Calculated properties

[DFT-LDA] Ge4PbSi2Sn in #42, biaxially strained by -4.5% in the (001) plane: calculated Eg = 0.00 eV